| compound | case | method | remark | adsorption energy (negative if bound) [eV] |
|---|---|---|---|---|
| N2 adsorbed on Ru(0001) precovered with 1.3 dmbd per nm² | 1.59 nm² cell, dmbd: 2,3-dimethylbutadiene | rev-vdW-DF2 | this method missed its lab check on clean surfaces | -0.82 |